Calculated properties

According to r²SCAN+D3(BJ)-ATM, the point defect Ga<sub>Ge</sub> (next to 2 S and 4 Se) in a sheet of GeSSe (1 in 16) has an electron work function of 6.07 eV.

At the PBE level, a (111) slab of cubic LuH<sub>2</sub> (11.6 Å film) shows an electron work function of 3.01 eV.